Calculated properties

We ran HSE06 + SOC on n-type carriers in orthorhombic Ag2MgInF7 (Imma) and found that its maximum PF/τ at 300 K is 3.0 ×10¹⁰ W/(m K² s), its maximum PF/τ at 600 K is 8.5 ×10¹⁰ W/(m K² s) and its maximum PF/τ at 900 K is 15 ×10¹⁰ W/(m K² s).
When n-type carriers in tetragonal In2Se2S (I41md) is calculated with HSE06 + SOC, the Seebeck coefficient at 600 K and a carrier concentration of 1e+18 cm⁻³ is -405 μV/K, the Seebeck coefficient at 600 K and a carrier concentration of 1e+19 cm⁻³ is -215 μV/K and the Seebeck coefficient at 600 K and a carrier concentration of 1e+20 cm⁻³ is -73 μV/K.